Simulation summary

Compound	Symmetry	Case	Method	Remark	Result
amorphous 4:2:3 indium-gallium-zinc oxide	-	O atom (bonded to 3 In and 1 Zn; to 3 In without the defect; 2.54 Å from the defect) at an O vacancy holding one H (charge +1; as H on metal; the missing O was bonded to 1 In, 1 Ga and 1 Zn; nearest metals Ga at 2.0 Å, Zn at 2.0 Å, In at 2.2 Å, In at 3.2 Å and In at 3.3 Å)	LAK on r2SCAN geometries	such values missed their lab check; a learned potential made the glass; includes a lasting rearrangement of the glass	oxygen-17 quadrupolar coupling C_Q -1.92 MHz
chlorinated m-HfO$_{2}$(-111) with 9.2 Cl/nm²	-	reaction Hf* + Cl* + HI(g) → HfI* + HCl(g) at a top Hf atom (originally bonded to 4 O and 3 Cl), simulation cell with a 1.31 nm² cross-section parallel to the surface	ωB97M-V//r2SCAN+rVV10	not checked against measurements; includes the strain of a crowded layer; may include a rearrangement of the surface	reaction energy for uptake of the ligand 0.18 eV
antipolar orthorhombic (Pbca) ZrO2 with Al on 6.25% of the cation sites and compensating vacancies on 1.56% of the O sites	-	clamped to the polar phase's (111) plane at +1% biaxial strain, in its own lowest orientation, one quasi-random Zr30Al2O63 cell	LDA	not checked against measurements	energy difference from the polar Pca2_1 film, E − E$_{film}$(Pca2_1) 17.9 meV per formula unit
gas-phase reaction As(OH)2 → As(OH) + OH	-	-	a collision-limit estimate on ωB97M-V//PBE0-D3(BJ)	not checked against measurements	log10 k$_{∞}$ (s⁻¹), upper bound, 200 °C -21.4; log10 k$_{∞}$ (s⁻¹), upper bound, 300 °C -14.8; log10 k$_{∞}$ (s⁻¹), upper bound, 400 °C -10.1
c-Si	-	Si self-interstitial paired with a substitutional Sn atom (Si$_\text{i}$–Sn$_\text{Si}$), spin-polarized, total moment 1 μB at charge state +1 and 0 μB at charge state 0, not the lowest-energy structure but a metastable one at charge state +1	r2SCAN	one charge is never the lowest (negative U); it has rearranged away from the named sites; the pair isn't bound at some charges; one vibration describes it poorly; such values missed their lab check	S$_{HR}$ in charge state +1, from the geometry of charge state 0 19; effective phonon energy ħΩ in charge state +1, along the +1/0 configuration coordinate 32 meV; S$_{HR}$ in charge state 0, from the geometry of charge state +1 2.6; effective phonon energy ħΩ in charge state 0, along the +1/0 configuration coordinate 20 meV
CaHg$_{3}$	P6$_{3}$/mmc, #194	DFT-r2SCAN optimised crystal structure	LAK + Boltzmann transport with a constant mean free path	the same calculation in r2SCAN missed its lab check	Hall carrier density at 295 K from the absolute value of the average Hall coefficient 3.79 ×10²² cm⁻³; Hall-effect mobility at 295 K per nm of carrier mean free path 1.36 cm² V⁻¹ s⁻¹
O vacancy in an m-HfO$_{2}$(010) stack contacted on both sides by TiN(001) electrodes	-	4-fold Hf-coordinated site in m-HfO$_{2}$, 4.4 Å from the electrode's outermost plane at interface 1, 9.4×10¹³ cm⁻²	HSE06	one site in one model	number of electrons the electrode gains from the defect, from Bader analysis 0.02; minimum Hf-Hf distance across the vacant site 3.17 Å
low-density amorphous InGaZnO$_{4}$ (5.53 g/cm³)	-	O atom (bonded to 1 In, 1 Ga and 1 Zn; 3.26 Å from the defect) at an O vacancy (charge +2; the missing O was bonded to 1 In, 1 Ga and 1 Zn; nearest metals Zn at 2.4 Å, In at 2.5 Å, Ga at 2.7 Å, Zn at 3.0 Å and In at 3.2 Å)	r2SCAN	such values missed their lab check; a learned potential made the glass	oxygen-17 quadrupolar coupling C_Q 5.63 MHz; η$_{Q}$ 0.66
C on B's site beside C on N's site in free-standing monolayer h-BN	-	-	rev-vdW-DF2	the conduction band edge is a weakly bound state; such values missed their lab check	(1+/0) charge transition level below the CBM 4.79 eV
substitutional rhodium on an titanium site in a-TiB$_{2}$	-	arithmetic mean over sites	r2SCAN	not checked against measurements; a learned potential made the glass	substitutional defect formation energy (bulk Rh and bulk Ti reservoirs) 1.21 eV
reaction Se(CF$_{3}$)Cl(g) → SeCl(g) + CF$_{3}$(g)	-	-	PBE0-D3(BJ)//ωB97X-D3(BJ)	not checked against measurements	dissociation energy at 0 K 2.41 eV
F interstitial in 2:1:1 (In:Ga:Zn) amorphous In-Ga-Zn oxide	-	fluoride when the charge is -1, with F bonds of 2.15 Å to In, 2.23 Å to Zn and 2.24 Å to a second In, Fermi level at the CB minimum, μ_F taken from ½F$_{2}$	HSE06	a learned potential made the glass; not checked against measurements; one site in one model	energy required to form the defect in charge state -1 -2.98 eV
bare β-Si$_{3}$N$_{4}$(0001)	-	reaction Hf(NMe2)4 → Hf(NMe2)3* + NMe2* (dissociative adsorption), cell cross-section 1.50 nm² parallel to the surface	r2SCAN+rVV10	the saddle may be that of another motion	transition-state interatomic distance of the Hf–N bond made in the reaction 2.13 Å; transition-state interatomic distance of the N–Si bond made in the reaction 1.76 Å; TS bond length of the Hf–N bond that is cleaved 2.75 Å; lower bound on the imaginary frequency of the transition state 33 cm-1
amorphous 1:1:4 indium-gallium-zinc oxide	-	O atom (bonded to 2 In, 1 Ga and 1 Zn at 1.89 to 2.28 Å), melt-quench model no. 3, without defects	r2SCAN with semicore states	such values missed their lab check; a learned potential made the glass; the sign means little, as η is near 1	oxygen-17 quadrupolar coupling C_Q -2.18 MHz
single oxygen vacancy co-decorated with H and F near the amorphous Al$_{2}$O$_{3}$/amorphous InGaZn$_{4}$O$_{7}$ heterointerface	-	0.1 Å deep in a-Al$_{2}$O$_{3}$, measured from interface 1	HSE06	one site in one model; a nearby site is lower; a lower state of another sort isn't counted; a lower structure may be missing; not checked against measurements	binding energy (positive if bound) relative to a free H atom and a free F atom (charge +2 before and after) 8.46 eV; binding energy (positive if bound) relative to a free H atom and a free F atom (Fermi level at the VBM of amorphous InGaZn4O7) 8.46 eV; binding energy (positive if bound) relative to a free H atom and a free F atom (Fermi level at mid-gap of amorphous InGaZn4O7) 8.46 eV; binding energy (positive if bound) relative to a free H atom and a free F atom (Fermi level at the CBM of amorphous InGaZn4O7) 8.46 eV
gas-phase reaction RuCpEt(CO)2 + H2O → RuEt(OH)(CO)2 + CpH	-	-	transition-state theory on ωB97M(2)//PBE0-D3(BJ)	not checked against measurements; the saddle lies below the separated products; the barrier from the reactants' complex may be much higher	lg(k′/s⁻¹) at 200 °C and 100 Pa coreactant partial pressure, pseudo-first-order -14.7; lg(k′/s⁻¹) at 300 °C and 100 Pa coreactant partial pressure, pseudo-first-order -11.7; lg(k′/s⁻¹) at 400 °C and 100 Pa coreactant partial pressure, pseudo-first-order -9.6
layered Ruddlesden-Popper perovskite Ca$_{2}$ZrO$_{4}$	-	(001) film, ε$_{biaxial}$ = 0%, SG Pbca, ideal RP axes a ≤ b	r2SCAN+rVV10	not checked against measurements	cell length a 4.050 Å; unit cell parameter b 4.050 Å; lattice parameter c 11.786 Å; volume per formula unit 96.66 Å³; average bond angle at the anions bridging octahedra 147.0 deg
the reaction CH3CCH3* → CH3CCH2* + H* on Si-terminated C54-TiSi2(111)	-	-	harmonic transition-state theory on optB88-vdW//rev-vdW-DF2	the same calculation in rev-vdW-DF2 missed its lab check on barriers	log10(k$_{f}$/s⁻¹) at 200 °C 8.7; log10(k$_{f}$/s⁻¹) at 300 °C 9.4; log10(k$_{f}$/s⁻¹) at 400 °C 9.8; base-10 logarithm of the per-site reverse rate constant in s⁻¹ at 300 °C and unit coverages 7.0
ZrO$_{2}$:Ce (Pca2₁, Ce on 6.25% of cation sites)	-	in-plane lattice fixed to the polar phase's (111) plane at -3% biaxial strain, most stable orientation of this phase, one Zr$_{30}$Ce$_{2}$O$_{64}$ special quasirandom structure	HSE06 on r2SCAN+rVV10 geometries	not checked against measurements	energy difference from the polar Pca2_1 film, E − E$_{film}$(Pca2_1) -0.7 meV per formula unit
OSiO/Ir(111) adsorption system	-	-	optB88-vdW//rev-vdW-DF2	the same calculation in rev-vdW-DF2 missed its lab check	energy of formation from H$_{2}$O(g), SiH$_{4}$(g) and H$_{2}$(g) -1.45 eV
amorphous 4:1:1 indium-gallium-zinc oxide	-	O atom (neighbours In at 2.06 Å (which has 5 O), In at 2.07 Å (6 O), In at 2.12 Å (5 O), Zn at 2.48 Å (5 O)), sample 4, generated by quenching, no defect introduced, smeared by 1 eV, energy axis anchored to the peak position measured for ZnO	r2SCAN with a full core hole	such values missed their lab check; a learned potential made the glass	E$_{onset}$ (O K-edge, σ = 0.25 Mb) 531.41 eV; O K-edge XAS intensity-weighted average energy (IWAE, 528–548 eV) 538.24 eV; O K-edge XAS peak position (1st of 3 peaks) 532.9 eV; energy of the 2nd of 3 maxima in the oxygen K-edge X-ray absorption spectrum 537.8 eV; O K-edge XAS peak energy E$_{peak}$ (3rd of 3) 540.2 eV
cleavage of hydrogen from surface-bound AlHF, with AlF and H both staying adsorbed, on RuAl(100) terminated by aluminum	-	-	rev-vdW-DF2	this method puts whole depositions too far uphill	reaction energy at infinite separation of the adsorbed species 0.60 eV
transition state of the gas-phase reaction Si(CH3)3(NHSi(CH3)3) + Si(OH)2(OSiH3)2 → Si(CH3)3(OSi(OH)(OSiH3)2) + Si(CH3)3(NH2)	-	singlet path; second reactant: a molecular model of a geminal silanol; surface modeled: silica	ωB97X-D3(BJ)	-	d(H–N) of the forming bond 1.04 Å; Mayer bond order of the incipient H···N bond 0.82
isolated system of one neutral neon atom and one neutral indium atom	-	pair energy minus the sum of the isolated-atom energies, lowest state found	scalar-relativistic Hartree-Fock	not checked against measurements	interaction potential at an internuclear distance of 1.8 Å 3.119 eV; interaction potential at an internuclear distance of 2 Å 1.614 eV; interaction potential at an internuclear distance of 2.2 Å 0.883 eV; interaction potential at an internuclear distance of 2.4 Å 0.498 eV; interaction potential at an internuclear distance of 2.6 Å 0.284 eV; interaction potential at an internuclear distance of 2.8 Å 0.162 eV